formula, space group, theory, remark, ΔE vs. 1T structure [meV atom⁻¹]
TiTe2, Pa-3, PET-OMat-S (machine-learned potential), doubtful: it includes the strain energy of another functional's geometry, 294.4